Calculated properties

[LDA] (001) yttrium orthoniobate surface in P2/c, 5.3 Å thick film: electron affinity = 3.33 eV
[r2SCAN] diamond-cubic Ge in Fd-3m, (111) surface, 10.0 Å film, hydrogen-capped: electron affinity = 4.09 eV
[SCAN] (11-20) HgCdSTe surface in P3m1, 4.4 Å thick film: electron affinity = 3.76 eV
[PBE+D3(BJ)] (10-11) beta-quartz-type beryllium difluoride surface, 6.6 Å thick film: electron affinity = 2.44 eV
[LDA] gallium(III) arsenide, film, in (10-10) orientation,, ≈10-Å-thick layer: electron affinity = 4.25 eV
[HSE06@PBE] antimony(III) sulfide in P-3m1, freestanding sheet, 2L: electron affinity = 4.90 eV
[HSE06@PBE] (11-20) LaBiS3 surface in P3m1, 4.6 Å thick film: electron affinity = 3.69 eV
[WC] (10-10) wurtzite zinc telluride surface, 3.8 Å thick film: electron affinity = 3.18 eV [measured: ZnTe (cubic, F-43m): electron affinity = 3.53 eV (298 K)]
[PBE] (11-20) GaBNP surface in R3m, 8.0 Å thick film: electron affinity = 4.33 eV
[PW91] (11-20) NaHFCl surface in R3m, 4.1 Å thick film: electron affinity = 1.73 eV
[PBE] (100) GeSi5 surface in Imm2, 5.8 Å thick hydrogen-passivated film: electron affinity = 3.18 eV
[PBEsol] (100) LiP5 surface in Pna2_1, 5.3 Å thick film: electron affinity = 3.93 eV